Q: What does r²SCAN give for MgTiCu4In2 in No. 123?
A: The average partial charge on magnesium by Bader partitioning is 1.60 e, the average partial charge on titanium by Bader partitioning is 1.29 e, the average partial charge on copper by Bader partitioning is -0.67 e and the average partial charge on indium by Bader partitioning is -0.10 e.

Q: What does r²SCAN give for ZrTi2 in No. 63?
A: The average partial charge on zirconium by Bader partitioning is 0.02 e and the average partial charge on titanium by Bader partitioning is -0.01 e.